DFT results

Formula  Symmetry  Case  Functional  Remark  Result
HfB2  P6/mmm  AlB2-type structure, in tension along [2-1-10], other stresses relaxed  r2SCAN meta-GGA  this method missed its lab check; in r2SCAN an instability sets in before the peak  ideal tensile strength (first maximum of the true stress) 63.1 GPa; σ_ideal/E 0.108
Ag3Sn  Pmmn  D0ₐ-type (b < c < a), uniaxial tensile stress along [100]  r2SCAN meta-GGA  this method missed its lab check  ideal tensile strength (first maximum of the true stress) 2.75 GPa; σ_ideal/E 0.040
Mo  Im-3m  periodically ordered alloy containing 1 Zr_Mo per 16 Mo lattice sites, Mo15Zr (Pm-3m), neutral cell, [100] uniaxial tension with lateral and shear stresses relaxed  RPBE  not checked against measurements; earlier instabilities weren't tested  ideal tensile strength (first maximum of the true stress) 24.9 GPa; engineering tensile strain at peak stress 12.5 %; Δσ_ideal/σ_ideal(pure host) -9.0 %
Σ = 5 (310) symmetric tilt boundary about [001] in fcc copper decorated with substitutional tantalum  -  coverage of 1 Ta per 0.20 nm² of grain boundary, strained in tension perpendicular to the boundary at 0 K without Poisson contraction, 40-site bicrystal supercell with a smallest lateral dimension of 3.6 Å and boundaries separated by 12 Å  RPBE  not checked against measurements; usually a few % past an instability  theoretical strength σth (maximum normal stress in tension) 16.9 GPa
W  Im-3m  periodically ordered alloy containing 1 Li_W per 16 W lattice sites, W15Li (Pm-3m), neutral cell, [100] uniaxial tension with lateral and shear stresses relaxed  GGA-PBEsol  not checked against measurements; earlier instabilities weren't tested  ideal tensile strength (first maximum of the true stress) 26.3 GPa; engineering tensile strain at peak stress 15 %; Δσ_ideal/σ_ideal(pure host) -12.0 %
RuSi  Pm-3m  tensile loading in the [211] direction, uniaxial stress state  r2SCAN meta-GGA  this method missed its lab check; in r2SCAN an instability sets in before the peak  ideal tensile strength (first maximum of the true stress) 23.2 GPa; σ_ideal/E 0.096
WSe2  P63/mmc  polytype 2H, tensile axis [10-10], other σij = 0  optB88-vdW  the same calculation in r2SCAN+rVV10 missed its lab check  ideal tensile strength (first maximum of the true stress) 21.7 GPa
Ru  Fm-3m  constant hydrostatic P = 8 GPa, tension ∥ [111], other σij relaxed, σ and ε referenced to the state under P alone  GGA-PBEsol  not checked against measurements; in r2SCAN an instability sets in before the peak  ideal tensile strength (first maximum of the true stress) 61.3 GPa; engineering tensile strain at peak stress 20 %